{"formula": "a-GaZnO (Ga:Zn = 1:2)", "case": "Zn atom (neighbours O at 1.95, 1.97, 1.97, 2.12 and 2.37 Å; nearest metal Zn at 2.69 Å; 4.79 Å from the defect) at an O vacancy holding one H (charge 0; as H on metal; the missing O was bonded to 1 Ga and 2 Zn; nearest metals Zn at 1.2 Å, Ga at 1.7 Å, Zn at 2.5 Å, Zn at 3.3 Å and Ga at 3.4 Å)", "xc": "r²SCAN", "remark": "a learned potential made the glass; it may ionize in a larger cell; this form is never the stable one in HSE06", "s-orbital spin population in the atom's PAW sphere [electrons]": 0.004, "p contribution to the atom's net spin in its projector augmented-wave (PAW) sphere [electrons]": 0.003, "spin-up minus spin-down d occupation in the atom's PAW sphere [electrons]": 0.003}
{"formula": "amorphous InGaZnO_x (In/Ga/Zn molar ratio 2/1/2)", "case": "Ga atom (neighbours O at 1.79, 1.85 and 1.96 Å; nearest metal Zn at 2.88 Å; 1.83 Å from the defect) with the most spin in its sphere at an O vacancy with one H 3.8 Å away (charge 0; as H on metal; the missing O was bonded to 2 In and 1 Zn; the metals nearest to the vacant site are Zn at 1.6 Å, Ga at 1.8 Å, Zn at 2.2 Å, Zn at 3.1 Å and In at 3.1 Å)", "xc": "r²SCAN", "remark": "a learned potential made the glass; this form is never the stable one in HSE06", "s-orbital spin population in the atom's PAW sphere [electrons]": 0.076, "p contribution to the atom's net spin in its projector augmented-wave (PAW) sphere [electrons]": 0.089, "spin-up minus spin-down d occupation in the atom's PAW sphere [electrons]": 0.015}